First-principles data

[r²SCAN] Zr2CuGa3 (R-3m): formation enthalpy = -0.6 eV per atom
[PBEsol] MnZnB (Cmmm): formation enthalpy = -0.2 eV per atom